First-principles data

Q: What does r2SCAN give for orthorhombic Ti$_{4}$ReCo (space group Cmmm)?
A: The DOS near E$_{F}$ (about ±0.2 eV) is 1.186 states/eV per atom, the G$_{H}$ is 76.37 GPa, the Young's modulus (Voigt–Reuss–Hill average) is 198.5 GPa, the Poisson's ratio (Voigt–Reuss–Hill average) is 0.299, the polycrystalline longitudinal sound velocity is 5.744 km/s and the polycrystalline transverse sound velocity is 3.074 km/s.

Task: estimate the r2SCAN result for cubic Co$_{7}$Au (space group Fm$\bar{3}$m) (in the Co$_{7}$Cu lattice).
Answer: DOS near E$_{F}$ (about ±0.2 eV) 1.031 states/eV per atom, spin polarization near the Fermi level -74.92 %, G$_{H}$ 69.74 GPa, Young's modulus (Voigt–Reuss–Hill average) 193.3 GPa, c$_{44}$ 171.5 GPa and maximum site-projected spin moment 1.860 μB